An O atom (bonded to 3 In and 1 Zn; 3.67 Å from the defect) at interstitial H (charge +1; as a hydroxyl; nearest metals In at 2.6 Å, In at 2.7 Å, In at 2.8 Å, Ga at 2.8 Å and Zn at 2.9 Å) in InGaZnO₄ (amorphous, quench rate = 270 K/ps) was studied in r2SCAN meta-GGA (remark: not checked against measurements; a learned potential made the glass; includes a lasting rearrangement of the glass; without the cell's charged background, about 0.2 eV higher per unit of positive charge; with the core hole its sign may differ), where its initial-state chemical shift of the O 1s binding energy from its mean in the defect-free film equals 0.44 eV and its initial-state ΔBE(O 1s) vs. the same atom without the defect equals 0.23 eV.